First-principles data

compound & system & theory & remark & oxygen-17 quadrupolar coupling C_Q [MHz] \\
\hline
non-crystalline In–Ga–Zn oxide with [In]:[Ga]:[Zn] = 4:2:3 & O atom (bonded to 3 In and 1 Zn; 3.92 Å from the defect) at interstitial H (charge +1; as a hydroxyl; nearest metals Ga at 2.5 Å, In at 2.5 Å, In at 2.6 Å, Ga at 2.7 Å and In at 2.8 Å) & LAK on r2SCAN geometries & such values missed their lab check; a learned potential made the glass & 1.86 \\